compound & symmetry & system & method & result \\
\hline
La4PoTe3 & Pm-3m & Sn substituting for Po, 1 in 4 & r²SCAN & near-Fermi-level density of states (DOS, window half-width ≈ 0.4 eV) 0.670 states/eV per atom \\
Cu1 La1 Pd1 Sn2 & P2$_1$/m, No. 11 & (010) facet, film thickness 8.9 Å & AM05 & near-Fermi-level density of states (DOS, window half-width ≈ 0.2 eV) 0.651 states/eV per atom \\